Compound; Case; Theory; Maximum restoring force on the H atom [eV/Å]; Height of the H atom above its initial position when the force peaks [Å]; Ejection angle from the surface normal as the H clears the surface [deg]; Surface-parallel component of the H kinetic energy at escape [eV]; Kinetic energy of the substrate when H clears the surface [eV]; Maximum slab-atom displacement d_max as the H clears the surface [Å]
H-terminated Si0.5Ge0.5(100)-(2×1) (one H per dimer atom) after addition of 1.6 HF per nm²; recoil ejection of H from the surface, T = 0 K, cell area A = 1.22 nm², E_recoil = 3.326 eV, outward and ⊥ surface, outermost H bound to 1 surface Ge, single trajectory; r2SCAN molecular dynamics; 2.66; 0.53; 27; 0.04; 0.02; 0.03